Computed values

r²SCAN with HSE06 band edges run on ilmenite-type VCuO₃ (space group R3̄, no. 148), Cu-on-vanadium antisite (remark: further charges may be stable) finished: no-phonon line energy for hole trapping by the defect in charge state -3 = 0.99 eV, structural relaxation energy after a defect of charge -3 captures a hole = 0.01 eV, PL band maximum ħω_max for radiative capture of a VBM hole in charge state -3 = 0.98 eV, emission FWHM at 300 K for hole capture in charge state -3 = 0.05 eV